DFT results

At the r²SCAN with HSE06 band edges level, the CdS(0001)/CuS interface (remark: this method failed its lab check) shows a barrier height ΦBn of 0.54 eV and a barrier height ΦBp of 1.62 eV. At the r²SCAN+rVV10 level, Al(111) deposited on MgB2(10−11) (aluminium diboride structure) shows a W_sep of 2.09 J/m^2, a work of adhesion (limited to the metal's work of cohesion) of 2.06 J/m^2, a Young's contact angle of 0 deg and an interface distance d_int of 1.86 Å. At the r²SCAN with HSE06 band edges level, the Si(111)/TiSi2 interface, with interfacial Ga (remark: this method failed its lab check) shows a barrier height ΦBn of 0.56 eV and a barrier height ΦBp of 0.56 eV. According to r2SCAN meta-GGA, ReO3 on β-Ga2O3(100) has an interface energy of 1.22 J/m^2. According to a dielectric-dependent hybrid + spin-orbit coupling, the PbSnO3/PbZr0.25Hf0.75O3 heterojunction, pseudomorphic on PbZr0.25Hf0.75O3(001) has a band offset VBM(first layer) − VBM(second layer) of -0.354 eV, a calculated bandgap of the first layer of 3.016 eV and a calculated bandgap of the second layer of 3.499 eV. According to r²SCAN+rVV10, Ru(10-10) on ZnSnP2(101) has a shortest distance across the interface of 2.26 Å and an interface dipole potential step ΔV of -0.12 eV. According to r2SCAN meta-GGA, the F-terminated diamond(110)/Ru interface has an interface energy of -1.56 J/m^2. According to r²SCAN with HSE06 band edges, the diamond(100)/PtPb4 interface (remark: this method failed its lab check) has a barrier height ΦBn of 4.40 eV and a barrier height ΦBp of 0.90 eV. At the HSE06 + spin-orbit coupling level, the GaAs0.3125Sb0.6875/AlSb heterojunction, pseudomorphic on GaSb(001) shows a band offset CBM(second layer) − CBM(first layer) of 0.769 eV, a band offset VBM(first layer) − VBM(second layer) of 0.387 eV, a calculated bandgap of the first layer of 0.300 eV and a calculated bandgap of the second layer of 1.456 eV. According to r²SCAN+rVV10, Sb2Te(0001) on Sr3P4(010) (remark: this method failed a lab check: work of separation) has a W_sep of 0.55 J/m^2. According to HSE06 hybrid DFT, In-doped NiGe(010)/Ge(001) interface (In on Ge site) (1.55×10¹⁴/cm²) (remark: an idealized interface; the same calculation in r2SCAN failed its lab check) has a segregation energy relative to bulk germanium of -1.01 eV, an energy to transfer the dopant from the NiGe interior to the interface of -0.33 eV and a partition energy ΔE_part (NiGe − Ge) of -0.67 eV. According to r²SCAN+rVV10, P-4m2 InGaSb2(112) [zincblende (110)] on P-4m2 CdZnTe2(112) [zincblende (110)], fit 2 (remark: not checked against measurements) has a band offset VBM(film) − VBM(substrate) of 0.67 eV and a band offset CBM(film) − CBM(substrate) of -0.60 eV. At the r²SCAN+rVV10 level, ScPd3(100) on Sb2Se3(100) (remark: this method failed a lab check: work of separation) shows a W_sep of 1.70 J/m^2. At the r2SCAN meta-GGA level, the Si(111)/Mo3Si interface, with interfacial As shows an interface energy of 1.01 J/m^2. At the HSE06 hybrid DFT level, cubic CdS(110) deposited on CuAlTe2(110) (remark: this method missed its lab check) shows a band offset CBM(film) − CBM(substrate) of -1.57 eV. According to r2SCAN meta-GGA, the GaAs(100)/V3Sn interface has an interface energy of 0.29 J/m^2. According to r²SCAN+rVV10, RbMnF3(100) on Te(10-10) has a W_sep of 0.35 J/m^2, a shortest distance across the interface of 2.87 Å and an interface dipole potential step ΔV of 0.15 eV. At the r²SCAN+rVV10 level, WN(0001) on Ba3As2O8(0001) (remark: this method failed a lab check: work of separation) shows a W_sep of 0.85 J/m^2. At the r2SCAN meta-GGA level, ZnZr in contact with amorphous HfO2 (remark: a learned potential made the glass; this method failed a lab check: effective work function on HfO₂) shows a metal gate effective work function of 3.621 eV. According to r²SCAN+rVV10, the Co(0001)/ML GeSe junction (remark: the sheet didn't stay whole) has a Wad (unrelaxed) of 2.661 J/m^2, a vertical distance between the monolayer and the surface of 2.05 Å, a WF of the contact of 5.030 eV and a shift of the vacuum level caused by the 2D overlayer of -0.484 eV. According to r²SCAN+rVV10, AuSn(10-10) on YP(100) has a W_sep of 0.95 J/m^2, a shortest distance across the interface of 2.49 Å and a contact potential difference Φ(film) − Φ(substrate) of 0.38 eV. At the r²SCAN+rVV10 level, V(111) on SrZn2P2(0001) (remark: this method failed a lab check: work of separation) shows a W_sep of 3.47 J/m^2. At the r²SCAN with hybrid band edges level, amorphous Ta0.6Hf0.4O2.3/Ge7Sn (remark: a learned potential made the glass; this method failed its lab check) shows a CBO (insulator minus the semiconductor) of 2.218 eV and a VBO (barrier for holes from the semiconductor into the insulator) of 3.394 eV. At the r²SCAN+rVV10 level, Pnnm NiSb2(010) on I41/amd SrCu2O2(100) (remark: this method failed a lab check: work of separation) shows a W_sep of 0.91 J/m^2. According to r2SCAN meta-GGA, the Si(100)/SrSi interface has an interface energy of 0.56 J/m^2. At the r²SCAN+rVV10 level, LaCd(100) on ZrCoBi(100) shows a shortest distance across the interface of 2.24 Å and an interface dipole potential step ΔV of -0.52 eV. According to r2SCAN meta-GGA, the N-terminated diamond(100)/Mg interface has an interface energy of 1.54 J/m^2. At the a dielectric-dependent hybrid + spin-orbit coupling level, the LaGaO3/KTa0.25Nb0.75O3 heterojunction, pseudomorphic on KTa0.25Nb0.75O3(001) (remark: this method failed a lab check: barrier for electrons) shows a band offset CBM(second layer) − CBM(first layer) of -2.316 eV. At the r²SCAN+rVV10 level, Fe(110) deposited on Hf-terminated SrHfO3(010) (orthorhombic perovskite structure) (remark: this method failed a lab check: a work of adhesion's change between two substrates) shows a W_sep of 1.63 J/m^2, a work of adhesion (limited to the metal's work of cohesion) of 1.63 J/m^2 and a Young's contact angle of 115 deg. According to r2SCAN meta-GGA, crystalline Hf3MoC4 in contact with amorphous ZrO2, interfacial oxygen 2 nm⁻² (remark: a learned potential made the glass; this method failed its lab check) has a metal gate effective work function of 4.762 eV. According to dielectric-dependent PBE0, amorphous TiO2/InAs (remark: a learned potential made the glass; this method failed its lab check) has a calculated Eg of the dielectric of 4.661 eV. At the r²SCAN+rVV10 level, Zr(0001) on FeS2(100) shows a shortest distance across the interface of 2.43 Å and an interface dipole potential step ΔV of -0.19 eV.